Computed values

We ran r2SCAN+U on AlCrMoO6 (space group P42nm) and found that its magnetic moment is 0.00 μB per atom.